{"compound": "AgIn8", "space_group": "I4/mmm", "system": "(101) facet, 8.2 Å thick film", "method": "DFT-r2SCAN", "remark": "doubtful", "mean density of states in a window of roughly ±0.2 eV centred on EF [states/eV per atom]": 0.297}
{"compound": "Zr8Au", "space_group": "I4/mmm", "system": "(001) facet, 6.3 Å thick film", "method": "DFT-r2SCAN", "γ_surf [J m⁻²]": 1.56}
{"compound": "Ti6CSb2", "space_group": "Fm-3m", "method": "DFT-PBEsol", "atomic volume [A^3/atom]": 15.7}
{"compound": "Ag3ZnIn3", "space_group": "P63/mmc", "system": "(0001) surface, 6.7 Å film", "method": "DFT-HSE06", "calculated band-gap energy [eV]": 0.00}
{"compound": "H3OBr", "space_group": "R3m", "system": "2D slab, layer number N = 1", "method": "HSEsol", "calculated direct gap Eg,dir [eV]": 6.782}
{"compound": "LaSbO4", "space_group": "I4_1/a", "system": "(001) facet, 8.7 Å thick film", "method": "DFT-r2SCAN", "electron affinity χ [eV]": 3.96}
{"compound": "Ag2TcBr6", "space_group": "R-3", "system": "2D slab, layer number N = 1", "method": "rVV10", "E_f [eV atom⁻¹]": -0.48}
{"compound": "TiMoCu", "space_group": "P4/nmm", "method": "DFT-PBEsol", "mean density of states in a window of roughly ±0.4 eV centred on EF [states/eV per atom]": 0.574}